[ωB97M-V/SMD//B3LYP-D4] the aqueous cleavage of the Zr-O bond of Zr(OH)3-OZr(OH)3 (a cluster model of ZrO2) by HF, 1 further explicit water, etchant at 1 mol/L, a path on which the metal first binds the new group (remark: this method missed its lab check; the change with temperature is unreliable; rough, as its top isn't a saddle; the metal has fewer neighbors than in many solids, so may react far more easily than its film; the metal may hold too few waters; ωB97M-V's barriers on metals are below measured ones; forms with a further bridge, which can be much lower, were left out): Gibbs free energy of activation ΔG‡ at 80 °C for the greatest climb from the reactants or any previously reached minimum = 56.4 kJ/mol, log10 of the Eyring rate constant per bond (s⁻¹) at 80 °C and 1 M etchant = 4.5